[r2SCAN-D4//ωB97X-D3(BJ)] gas-phase dissociation SiMe(OMe)2 → SiMe(OMe) + OCH3 (remark: not checked against measurements): BDE at 0 K = 3.39 eV
[ωB97M-V/C-PCM//B3LYP-D4] silicon nitride wet-etch step in which water, aided by H₂SO₄, cleaves the Si-N bond of the model cluster Si(OH)₃-NHSiH₃ in aqueous solution, microsolvated by 3 additional H2O, c(preassociated etchant) = 1 mol/L, associative path (remark: this method missed its lab check; in ωB97M-V/SMD it lies below a neighboring minimum, so is no barrier from that side): ΔG‡(TS1) vs. separated reactants (Si–O formation, 25 °C) = 12.4 kJ/mol
[a collision-limit estimate on ωB97M(2)//PBE0-D3(BJ)] the gas-phase reaction [In(SH)3]2 → 2 In(SH)3 (remark: not checked against measurements): log10(k∞,max/s⁻¹) at 200 °C = 5.4, log10(k∞,max/s⁻¹) at 300 °C = 7.7, log10(k∞,max/s⁻¹) at 400 °C = 9.3
[B2GP-PLYP-D3(BJ)//ωB97X-D3(BJ)] the gas-phase dissociative ionization e⁻ + c-C6H12 → C6H11⁺ (SMILES [CH]1CCCCC1) + H + 2 e⁻, parent molecule: cyclohexane (remark: this method's mean absolute error is over its lab check's limit): thermodynamic threshold (T = 0 K) = 11.11 eV
[rev-vdW-DF2] dissociation of adsorbed AlHCl into adsorbed AlCl and H on Ir(111) (remark: this method missed its lab check; a bond is so stretched that an adsorbate may be little more than its pieces): activation energy from the adsorbed reactant = 0.16 eV
[HSE06 on r2SCAN geometries] non-crystalline In–Ga–Zn oxide with [In]:[Ga]:[Zn] = 10:1:1, O atom (bonded to 3 In and 1 Zn; 2.50 Å from the defect) at interstitial H (charge +1; as a hydroxyl; nearest metals In at 2.5 Å, In at 2.6 Å, In at 2.6 Å, In at 2.9 Å and In at 3.1 Å) (remark: such values missed their lab check; a learned potential made the glass): C_Q (e²qQ/h) of ¹⁷O = 3.35 MHz
[rev-vdW-DF2//r2SCAN+rVV10] (2×1)-reconstructed Si(100) surface with each dimer atom capped by a single F, etch step (*Si)2(*SiF)SiF + HF(g) → (*Si)2SiF2 + *SiHF (HF breaking the Si-Si dimer bond; doped with As; As in place of a subsurface Si, two bonds from the site), simulation cell of 1.18 nm² (remark: r2SCAN+rVV10 missed its lab check on barriers; a state is metallic, and so sensitive to the k-mesh; for very heavy doping, and the dopant's effect is uncertain by about 0.1 eV): ΔE‡ relative to the adsorbed reactants = 1.49 eV, transition-state energy minus the sum of the isolated reactant energies = 1.13 eV, energy barrier for the reverse reaction = 2.47 eV
[DFT-r2SCAN] 2H-tungsten diselenide, N–N defect pair (N_Se–N_Se), 2H, expt. lattice, 0 charge state: Se Bader charge (one atom, 4.9 Å from the defect center) = -0.56 e